DFT results

1. CsB9H14 (cesium tetradecahydrononaborate) (P-1), valence-band holes: r2SCAN with spin–orbit coupling (remark: The holes are so heavy that they may hop rather than move in bands, which the calculation assumes) peak relaxation-time-normalized power factor at 300 K 5.6 ×10¹⁰ W/(m K² s), peak relaxation-time-normalized power factor at 600 K 4.8 ×10¹⁰ W/(m K² s), peak relaxation-time-normalized power factor at 900 K 3.8 ×10¹⁰ W/(m K² s)
2. CoSc7Br12 (R-3), valence-band holes: HSE06 with spin–orbit coupling peak relaxation-time-normalized power factor at 300 K 12 ×10¹⁰ W/(m K² s), peak relaxation-time-normalized power factor at 600 K 13 ×10¹⁰ W/(m K² s), peak relaxation-time-normalized power factor at 900 K 12 ×10¹⁰ W/(m K² s)
3. Ca5Te4S (Immm), valence-band holes: r2SCAN with spin–orbit coupling maximum PF/τ at 300 K with a Seebeck coefficient of at least 100 μV/K in magnitude 2.7 ×10¹⁰ W/(m K² s)
4. SrLaAsTe (R3m), valence-band holes: HSE06 with spin–orbit coupling peak relaxation-time-normalized power factor at 300 K 4.4 ×10¹⁰ W/(m K² s), peak relaxation-time-normalized power factor at 600 K 13 ×10¹⁰ W/(m K² s), peak relaxation-time-normalized power factor at 900 K 28 ×10¹⁰ W/(m K² s)
5. CuNbO3 (P21/c), n-type carriers: HSE06 with spin–orbit coupling peak relaxation-time-normalized power factor at 300 K 15 ×10¹⁰ W/(m K² s), peak relaxation-time-normalized power factor at 600 K 43 ×10¹⁰ W/(m K² s), peak relaxation-time-normalized power factor at 900 K 69 ×10¹⁰ W/(m K² s)
6. ZrPtGe (Pnma), n-type carriers: HSE06 with spin–orbit coupling peak relaxation-time-normalized power factor at 300 K 2.9 ×10¹⁰ W/(m K² s), peak relaxation-time-normalized power factor at 600 K 9.2 ×10¹⁰ W/(m K² s), peak relaxation-time-normalized power factor at 900 K 18 ×10¹⁰ W/(m K² s)
7. Ca4MgAl2Si3O14 (P1), holes: HSE06 with spin–orbit coupling (remark: The holes are so heavy that they may hop rather than move in bands, which the calculation assumes) peak relaxation-time-normalized power factor at 300 K 8.1 ×10¹⁰ W/(m K² s), peak relaxation-time-normalized power factor at 600 K 9.3 ×10¹⁰ W/(m K² s), peak relaxation-time-normalized power factor at 900 K 9.4 ×10¹⁰ W/(m K² s)
8. La2MgO4 (I4/mmm), valence-band holes: r2SCAN with spin–orbit coupling peak relaxation-time-normalized power factor at 300 K 15 ×10¹⁰ W/(m K² s), peak relaxation-time-normalized power factor at 600 K 32 ×10¹⁰ W/(m K² s), peak relaxation-time-normalized power factor at 900 K 50 ×10¹⁰ W/(m K² s)
9. Ba2Cu2HfSe5 (C2/m), valence-band holes: r2SCAN with spin–orbit coupling (remark: The undoped crystal's own electrons and holes change the coefficient by 10 μV/K or more up to 10¹⁸ per cm³ at 300 K, up to 10¹⁹ at 600 K and up to 10²⁰ at 900 K, and the second set's often at heavier doping and lower temperature too. Those values, of which some even have their sign reversed, hang on the gap, and on giving electrons and holes the same relaxation time. r2SCAN usually makes a gap too narrow. HSE06 gives these bands a gap of 0.67 eV) maximum PF/τ at 300 K with a Seebeck coefficient of at least 100 μV/K in magnitude 3.5 ×10¹⁰ W/(m K² s)
10. Bi10O12(SeO4)3 (C2), n-type carriers: HSE06 with spin–orbit coupling peak relaxation-time-normalized power factor at 300 K 5.2 ×10¹⁰ W/(m K² s), peak relaxation-time-normalized power factor at 600 K 9.5 ×10¹⁰ W/(m K² s), peak relaxation-time-normalized power factor at 900 K 12 ×10¹⁰ W/(m K² s)
11. wurtzite-stannite copper cadmium germanium sulfide (Pmn21), n-type carriers: r2SCAN with spin–orbit coupling (remark: The undoped crystal's own electrons and holes change the coefficient by 10 μV/K or more up to 10¹⁸ per cm³ at 900 K, and the second set's often at heavier doping and lower temperature too. Those values hang on the gap, and on giving electrons and holes the same relaxation time. r2SCAN usually makes a gap too narrow. HSE06 gives these bands a gap of 1.67 eV) maximum PF/τ at 900 K with a Seebeck coefficient of at least 100 μV/K in magnitude 7.7 ×10¹⁰ W/(m K² s)
12. orthorhombic ZnGeN2 (Pna21), electrons: HSE06 with spin–orbit coupling peak relaxation-time-normalized power factor at 300 K 1.9 ×10¹⁰ W/(m K² s), peak relaxation-time-normalized power factor at 600 K 5.3 ×10¹⁰ W/(m K² s), peak relaxation-time-normalized power factor at 900 K 9.5 ×10¹⁰ W/(m K² s)
13. BeP2 (beryllium diphosphide) (P21/c), valence-band holes: r2SCAN with spin–orbit coupling peak relaxation-time-normalized power factor at 300 K 11 ×10¹⁰ W/(m K² s), peak relaxation-time-normalized power factor at 600 K 23 ×10¹⁰ W/(m K² s), peak relaxation-time-normalized power factor at 900 K 35 ×10¹⁰ W/(m K² s)
14. ZnBeTe2 (Pmn21), n-type carriers: HSE06 with spin–orbit coupling peak relaxation-time-normalized power factor at 300 K 12 ×10¹⁰ W/(m K² s), peak relaxation-time-normalized power factor at 600 K 46 ×10¹⁰ W/(m K² s), peak relaxation-time-normalized power factor at 900 K 92 ×10¹⁰ W/(m K² s)
15. Cu2MgSiSe2S2 (C2), n-type carriers: HSE06 with spin–orbit coupling peak relaxation-time-normalized power factor at 300 K 4.8 ×10¹⁰ W/(m K² s), peak relaxation-time-normalized power factor at 600 K 21 ×10¹⁰ W/(m K² s), peak relaxation-time-normalized power factor at 900 K 47 ×10¹⁰ W/(m K² s)
16. B (Pnnm), holes: r2SCAN with spin–orbit coupling peak relaxation-time-normalized power factor at 300 K 14 ×10¹⁰ W/(m K² s), peak relaxation-time-normalized power factor at 600 K 43 ×10¹⁰ W/(m K² s), peak relaxation-time-normalized power factor at 900 K 80 ×10¹⁰ W/(m K² s)